Q: What does r²SCAN+rVV10 give for a single W adatom on Al(111) with Ge in a quarter of its top layer (remark: this method missed its lab check on metal adatoms; functionals disagree on its spin; the added element's arrangement is assumed; one such structure, met by chance)?
A: The adsorption energy of the atom from vacuum, after it has incorporated into or reconstructed the surface is -7.847 eV.

Task: estimate the rev-vdW-DF2 result for solid Ta(C5H15N2Si)2Cl3 (C5H15N2Si has SMILES CN(C)[N-][Si](C)(C)C) (molecular solid, P21/c, 8 f.u. per primitive cell).
Answer: mean distance between bonded tantalum and chlorine atoms 2.439 Å, mean distance between bonded tantalum and nitrogen atoms 2.104 Å, nearest Cl–H distance between neighboring molecules 2.76 Å, shortest intermolecular H···H distance 2.15 Å and nearest C–H distance between neighboring molecules 2.84 Å

Task: estimate the DFT-r2SCAN result for an As dangling bond, backed by one As, one Ga and one In, where Se replaces the As, near the interface of Al2O3 on In0.5Ga0.5As(001) with As termination (within In0.5Ga0.5As at 1.3 Å from interface 2, formed by Al2O3 and the lower In0.5Ga0.5As(001) surface terminated by arsenic) (remark: one site in one model; shallow levels aren't counted).
Answer: stable charge from the valence band maximum to the conduction band minimum of In0.5Ga0.5As 0.00 e

Q: What does r²SCAN with HSE06 band edges give for Ir_Li in ferroelectric NbLiO3 (space group R3c, rhombohedral) (remark: spin-orbit coupling matters here, and is left out; less sure for a partly filled d or f shell; an unsure finite-size correction; the carriers may be the host's own; a charge may not be stable; the host's gap is unsure)?
A: The (6+/5+) defect level above the top of the valence band is 0.46 eV and the (6+/5+) defect level below the bottom of the conduction band is 4.57 eV.

Task: estimate the PBEsol (partly with r²SCAN force constants) + T-matrix and Boltzmann transport result for interstitial Ta in zinc-blende GaAs (space group F-43m) (charge +2, 3 unpaired electrons, no free-carrier scattering) (remark: the same calculation in r2SCAN missed its lab check on dopants that give free carriers; the defect's scattering is probably a little low; leaves out scattering by the defect's spin or reorientation).
Answer: defect density threshold for 10% suppression of κph at T = 300 K 7.2e+18 cm⁻³ and defect density threshold for 50% suppression of κph at T = 300 K 1.1e+20 cm⁻³

Q: What does LAK on r²SCAN geometries give for an O atom (bonded to 3 In; 3.18 Å from the defect) at an O vacancy (charge 0; the missing O was bonded to 2 In, 1 Ga and 1 Zn; nearest metals In at 1.7 Å, Ga at 1.8 Å, Zn at 2.2 Å, In at 2.4 Å and In at 3.4 Å) in amorphous In-Ga-Zn oxide (In:Ga:Zn = 3:2:1) (remark: such values missed their lab check; a learned potential made the glass)?
A: The C_Q (e²qQ/h) of ¹⁷O is 5.45 MHz.

Task: estimate the LAK on r²SCAN geometries result for an O atom (bonded to 3 Ga; 3.71 Å from the defect) at an O vacancy holding one H (charge -1; as H on metal; the missing O was bonded to 2 Ga and 1 Zn; nearest metals Ga at 1.3 Å, Ga at 1.7 Å, Zn at 2.1 Å, Ga at 3.0 Å and Ga at 3.5 Å) in amorphous In-Ga-Zn oxide (In:Ga:Zn = 1:4:1) (remark: such values missed their lab check; a learned potential made the glass; metals trap two of the electrons, and in HSE06 such forms are almost never as stable as charge +1).
Answer: C_Q (e²qQ/h) of ¹⁷O 4.96 MHz

Q: What does optB88-vdW on rev-vdW-DF2 geometries give for an ordered monolayer of the sulfonic acid C10H5F17O3S (R-SO3H → RSO3* + ½ H2, R = 1H,1H,2H,2H-perfluorodecyl) on clean Ta(110) (grafting density 2.61 molecules/nm², 1 per simulation cell) (remark: not checked against measurements)?
A: The per-molecule reaction energy ΔEr (from the uncoated surface and gaseous reactant, ΔEr < 0 favorable) is -3.67 eV.

Q: What does r²SCAN+rVV10 with HSE06 band edges give for Zr on Pb's site in galena (PbS) (space group Fm-3m) (in the growth that favours it most, with chemical potentials relative to the elements of -2.82 eV for Zr and 0 eV for Pb) (remark: not checked against measurements)?
A: The energy of formation for net charge +2 with the electron chemical potential at the VBM is -1.06 eV and the formation energy (EF = Eg/2) is -0.26 eV.

Q: What does r²SCAN+rVV10 give for monoclinic (P21/c) Hf0.5Zr0.5O2 with Y on 6.25% of the cation sites and Cl on 3.12% of the anion sites (stress-free, one quasi-random Hf15Zr15Y2O62Cl2 cell)?
A: The cell angle beta is 98.9 degrees and the unit-cell volume per cation site is 35.22 Å^3.

Q: What does r²SCAN on HSE06 geometries give for Pd_Al in wurtzite AlN (charge +1, spin 1, about C3v symmetry, nucleus: Al with 4 N at 1.87 to 1.93 Å, 3.19 Å from the atom with the most spin, mean of 3 alike)?
A: The ²⁷Al quadrupolar coupling constant is 4.00 MHz and the atomic spin population (Voronoi partitioning) is 0.003 electrons.

Q: What does DFT-r2SCAN give for Mo diffusion along the coincidence interface of Rh(111) with N-terminated TiN(111) (matched at 16:13 surface cells, rotated by 13.9°, TiN strained by -0.4% and -0.4%) (remark: this method missed its lab check; an idealized interface)?
A: The Q = E_f + Em along [-101] (E_f = 0 if no defect must form) is 2.48 eV, the Q = E_f + Em along [1-21] (E_f = 0 if no defect must form) is 2.48 eV, the activation energy in the easiest direction minus the bulk value is -1.45 eV and the Qgb − Qv + E_seg (minimum over directions, E_seg < 0 for segregation) is -1.92 eV.

Q: What does r²SCAN+rVV10 give for the reaction O-GaMe2* + OH → O-GaMe(CH2)* + H2O (hydrogen abstraction by a radical; following O-H* + GaMe3 → O-GaMe2* + CH4; the grafted Ga is bonded to one O and one OH of the surface) on (101) surface of α-cristobalite SiO2 with 4.9 Q³ silanols per nm² (simulation cell of area 1.63 nm²) (remark: the saddle may be that of another motion; charges from the smooth valence density)?
A: The transition-state Bader charge of the reacting carbon atom is -0.36 e, the transition-state Bader charge of the reacting hydrogen atom is 0.05 e and the transition-state Bader charge of the reacting oxygen atom is -0.67 e.

Q: What does r²SCAN on HSE06 geometries give for Ru_i in 4H-SiC (space group P63mc, hexagonal) (4H polytype, charge +1, spin 1/2, about Cs symmetry, nucleus: Si with 4 C at 1.84 to 1.88 Å, 4.01 Å from the atom with the most spin)?
A: The atomic spin population (Voronoi partitioning) is 0.031 electrons.

Q: What does RPBE give for F diffusion along the (11-21)[1-100] symmetric tilt grain boundary in hcp Ru (remark: the same calculation in r2SCAN missed its lab check)?
A: The segregation energy referenced to the solute's lowest-energy site in bulk Ru (negative values favor segregation) is -1.06 eV.

Q: What does G0W0@ωB97X-D3(BJ)//ωB97X-D3(BJ) give for gaseous CoCl2(OH2) (name: aquadichlorocobalt) (remark: not checked against measurements)?
A: The vertical ionization energy from occupied level 7 (counted from the HOMO, degenerate levels as one) is 12.0 eV, the vertical ionization energy from occupied level 8 (counted from the HOMO, degenerate levels as one) is 12.1 eV, the vertical ionization energy from occupied level 9 (counted from the HOMO, degenerate levels as one) is 12.1 eV, the vertical ionization energy from occupied level 10 (counted from the HOMO, degenerate levels as one) is 13.2 eV, the vertical ionization energy from occupied level 11 (counted from the HOMO, degenerate levels as one) is 13.5 eV and the vertical ionization energy from occupied level 12 (counted from the HOMO, degenerate levels as one) is 13.6 eV.

Task: estimate the PBEsol on HSE06 geometries result for Cd_Ge in rutile GeO2 (charge -1, spin 1/2, about D2h symmetry, nucleus: Ge with 6 O at 1.85 to 1.91 Å, 3.45 Å from the atom with the most spin, mean of 4 alike) (remark: the isotropic part lacks core polarization).
Answer: isotropic component of the germanium-73 hyperfine tensor 1.54 MHz and ⁷³Ge anisotropic hf coupling A_aniso (A∥ = A_iso + 2A_aniso) -0.15 MHz

Q: What does PBE0-D3(BJ)/SMD//B3LYP-D4 with no outer waters give for the aqueous conversion of [Cu(NO3)3(H2O)2]⁻ (square pyramidal, doublet, ligand bound by 3 O) to [Cu(NO3)3(H2O)]⁻ (octahedral, doublet, ligand bound by 5 O) (balanced by liquid water; ligand, in any protonation state: nitrate) (remark: not checked against measurements)?
A: The standard-state Gibbs free energy change (25 °C) is -0.6 kJ/mol.

Task: estimate the LAK on r²SCAN geometries result for a Zn atom (bonded to 4 O and 1 H; to 4 O without the defect; 1.74 Å from the defect) at interstitial H (charge -1; as H on metal; nearest metals Ga at 1.7 Å, Zn at 1.7 Å, Ga at 3.0 Å, Ga at 3.1 Å and Ga at 3.2 Å) in amorphous oxide of Ga and Zn in the atomic ratio 5:1 (remark: such values missed their lab check; a learned potential made the glass; usually not the lowest form at this charge; includes a lasting rearrangement of the glass).
Answer: ⁶⁷Zn NMR quadrupolar coupling parameter C_Q -17.1 MHz

Q: What does DFT-r2SCAN give for Ge3N4 (space group P63/m, hexagonal) (β-Si3N4-type phase, tensile loading in the [0001] direction, all other stresses zero) (remark: this method missed its lab check)?
A: The ideal tensile strength (first maximum of the true stress) is 38.5 GPa and the σ_ideal/E is 0.099.

Q: What does RPBE give for a single Zr adatom on Rh(100) (remark: the same calculation in r2SCAN+rVV10 missed its lab check on metal adatoms)?
A: The adsorption energy relative to the free atom (negative = bound) is -7.357 eV.

Task: estimate the DFT (LDA) result for Hf0.5Zr0.5O2 (polar orthorhombic, No. 29) doped with Al and V on 9.38% and 9.38% of the cation sites respectively (mechanically free, single Hf13Zr13Al3V3O64 SQS, monodomain, long axis as 1, polarization as 3, sign of P taken from the fluorite reference) (remark: not checked against measurements; functionals disagree widely).
Answer: e33 piezoelectric coefficient -1.66 C/m2

Task: estimate the optB86b-vdW on r²SCAN geometries result for Ni diffusing by the vacancy mechanism in RhSi (space group Pnma, orthorhombic) (at a Si lattice site with a paired Si vacancy, cell axes ordered b < a < c, rich limits bounded by the pure elements or by spontaneously forming vacancies, no competing compounds included) (remark: the same calculation in r2SCAN missed its lab check; diffusion in real samples may be far faster).
Answer: Q with thermal equilibrium vacancies (Rh-rich limit) 1.72 eV and Q with thermal equilibrium vacancies (Si-rich limit) 3.29 eV

Task: estimate the r²SCAN+rVV10 result for the reaction AlMe3 → AlMe2* + Me* (dissociative adsorption) on bare rutile TiO2(110) (surface supercell of 1.15 nm²) (remark: this method missed its lab check on barriers; a barrierless path may exist; sensitive to the slab's thickness).
Answer: activation energy from the adsorbed state 0.08 eV and ETS − E(separated reactants) -1.49 eV

Task: estimate the HSE06 ΔSCF on r²SCAN geometries result for a Ga atom (with a share of the trapped electrons; neighbours O at 1.87, 1.90 and 1.93 Å; nearest metal In at 2.72 Å; 1.76 Å from the defect) at an O vacancy (charge 0; the missing O was bonded to 2 In and 2 Ga; nearest metals Ga at 1.8 Å, In at 1.9 Å, Ga at 2.4 Å, In at 2.6 Å and Ga at 3.4 Å) in reduced-density amorphous InGaZnO4 (ρ = 5.53 g cm⁻³) (remark: not checked against measurements; a learned potential made the glass).
Answer: Ga 2p chemical shift in binding energy, referenced to the average of all Ga sites in the defect-free film -0.97 eV

Task: estimate the LAK on r²SCAN geometries result for a Ga atom (bonded to 5 O at 1.86 to 1.96 Å) in amorphous 1:2:1 indium-gallium-zinc oxide (no defects, quench #5) (remark: such values missed their lab check; a learned potential made the glass).
Answer: NQCC C_Q for Ga-71 7.9 MHz

Q: What does r²SCAN on HSE06 geometries give for Cd on Ga's site next to Fe on Ga's site in wurtzite GaN (space group P63mc) (charge 0, spin 2, about C1 symmetry, nucleus: Ga with 4 N at 1.93 to 1.95 Å, 3.23 Å from the atom with the most spin)?
A: The CQ(⁶⁹Ga) is 9.69 MHz and the atomic spin population (Voronoi partitioning) is 0.017 electrons.

Q: What does DFT-r2SCAN give for a self-supporting film (orientation (100), thickness 1.1 nm) of Al2Au (space group Fm-3m, cubic) (7 atomic layers thick, Al-terminated top and bottom, current in the [001] direction at 300 K) (remark: not checked against measurements)?
A: The conductance per unit width in the ballistic limit is 10.8 G₀/nm, the ballistic electrical conductance divided by cross-section area is 0.761 ×10¹⁵ S/m², the ratio of ballistic conductance per cross-sectional area to that of the bulk is 1.04 and the conductivity relative to bulk at the same constant relaxation time is 0.854.

Q: What does harmonic transition-state theory on r²SCAN+rVV10//rev-vdW-DF2 give for H elimination from the amidinate complex Ir(Me-amd)(CO)2* to Ir(CH3NC(CH3)NCH2)(CO)2* + H* on the Al-covered (11.2 per nm²) (111) face of iridium (1.61 nm² cell, Me-amd: N,N'-dimethylacetamidinate) (remark: the same calculation in rev-vdW-DF2 missed its lab check on clean surfaces' barriers; the surface itself rearranges; an adsorbed state may be short-lived; the barrier may be far too high, as the path may not begin at the reactant's lowest pose; the search may have missed a lower arrangement of the layer; only an estimate, as no saddle converged; may be too fast, as any rise to the separated fragments isn't counted)?
A: The decadic logarithm of the forward rate coefficient in s⁻¹ at 200 °C is -1.9, the decadic logarithm of the forward rate coefficient in s⁻¹ at 300 °C is 0.8 and the decadic logarithm of the forward rate coefficient in s⁻¹ at 400 °C is 2.7.

Q: What does harmonic transition-state theory on optB88-vdW//rev-vdW-DF2 give for the reaction SiCl2N(CH3)2* → N(CH3)2* + SiCl2* on Sc/Si-terminated ScSi(010) (axes c < a < b) (remark: the same calculation in rev-vdW-DF2 missed its lab check on barriers; further bonds break past the saddle)?
A: The decadic logarithm of the forward rate coefficient in s⁻¹ at 200 °C is 4.4, the decadic logarithm of the forward rate coefficient in s⁻¹ at 300 °C is 5.9, the decadic logarithm of the forward rate coefficient in s⁻¹ at 400 °C is 7.0 and the log10 of the reverse rate constant in s⁻¹ at 300 °C, per site at unit coverages is 2.9.

Task: estimate the r²SCAN on r²SCAN+rVV10 geometries result for a Mo atom (in ClMoO2; bonded to 2 O and Cl, and to Si of the surface) of reacted MoO2Cl2 (split into ClMoO2 (on Si) and Cl (on Si)) on bare Si(100) p(2×2) surface with tilted dimers (adsorption density 0.85 nm⁻²) (remark: other products may be lower; less sure, as electrons probably drifted into a level that the hole pulls down).
Answer: Bader atomic charge q(Mo) in the core-hole final state, hole charge counted 1.29 e, spin moment on the molybdenum atom in the core-hole final state 1.37 μ_B and core-hole-induced increase in the adsorbate's Bader electron count (overestimates CT) 0.81

Q: What does RPBE on r²SCAN+rVV10 geometries give for the Al(111)/wz-Al0.86Sc0.14N(0001)/Al(111) heterostructure under short-circuit conditions (8-cation-layer monodomain film, zigzag-chain ordering of the minority cation, abrupt interfaces, face-centered cubic aluminum strained to match) (remark: the same calculation in HSE06 missed its lab check; an electrode reconstructed)?
A: The electron barrier height for polarization directed away from the interface is 1.18 eV, the electron barrier Φe at the interface with positive bound polarization charge is 1.40 eV, the hole barrier Φh at the interface with negative bound polarization charge is 2.38 eV and the hole barrier height for polarization directed toward the interface is 2.15 eV.